Calculated properties

HSE06 (relaxed in HSE06) run on O interstitial in low-density amorphous InGaZnO4 (4.75 g/cm³), site whose relaxed geometry at charge 0 is a peroxide anion, neighbors In at 2.17 and 2.25 Å for one O, Zn at 2.09 Å and In at 2.16 Å for its partner, E_F at the bottom of the conduction band, ½O2 as reference (remark: a learned potential made the glass; not checked against measurements, and a related check on crystals missed; one site in one model; includes a lasting rearrangement of the glass) finished: formation energy in charge state -2 = -1.77 eV
r2SCAN+rVV10//rev-vdW-DF2 run on Ni(CH3CH(CH3)NC(CH3)NC(CH3)CH3)(iPr-amd) adsorbed on Al-terminated NiAl(100), iPr-amd: N,N'-diisopropylacetamidinate (remark: the same calculation in rev-vdW-DF2 missed its lab check) finished: formation energy referenced to solid Ni and gas-phase CH4, NH3 and H2 = 11.43 eV
RPBE//rev-vdW-DF2 run on CH2OH adsorbed on Ru(0001) precovered with 1.3 (Cp) per nm², 1.59 nm² cell (remark: the same calculation in rev-vdW-DF2 missed its lab check on clean surfaces) finished: energy of formation from CH4(g), H2O(g) and H2(g) = 1.82 eV
optB88-vdW//rev-vdW-DF2 run on Ir(cod)Cp adsorbed on Ir(211) precovered with 7.7 O per nm², 1.82 nm² cell, cod: 1,5-cyclooctadiene (remark: the same calculation in rev-vdW-DF2 missed its lab check on clean surfaces) finished: formation energy (against Ir(cod)Cp(g)) = -2.20 eV
HSE run on O-on-C substitutional center near the interface of SiO2 with the polar basal planes of 4H-SiC, 6.2 Å into the 4H-SiC from interface 2, the C face, (000-1), of 4H-SiC against SiO2, at a site bonded to 4 Si, Fermi level at the VBM of 4H-SiC, against O2 molecules and graphite (remark: one site in one model; not checked against measurements) finished: defect formation energy in charge state +2 = -4.09 eV, defect formation energy in charge state +1 = -2.01 eV, defect formation energy in charge state 0 = 0.37 eV
rev-vdW-DF2 run on CCHCCCHCHCC adsorbed on Rh(100) (remark: this method missed its lab check) finished: ΔE_form (ref. CH4(g) and H2(g)) = 8.16 eV
HISS run on N_O point defect close to the interface of amorphous HfO2 on amorphous InGaZn4O7, 2.8 Å into the amorphous HfO2 from interface 2, at a site bonded to 3 Hf + 1 Zn, Fermi level at the VBM of amorphous InGaZn4O7, against N2 molecules and O2 molecules (remark: one site in one model; includes a wider rearrangement of the stack; not converged with the cell's size; not checked against measurements) finished: defect formation energy in charge state +5 = -7.14 eV, defect formation energy in charge state +4 = -4.91 eV, defect formation energy in charge state +1 = 2.43 eV
HISS run on interstitial H near the interface of Al2O3 on In-terminated InP(001), 0.7 Å into the amorphous Al2O3 from interface 2, the lower cation-terminated (001) face of InP against Al2O3, bonded to 1 O at charge +1, bonded to 1 In at charge -1, Fermi level at the VBM of InP, against H2 molecules (remark: one site in one model; not checked against measurements) finished: defect formation energy in charge state -1 = 2.18 eV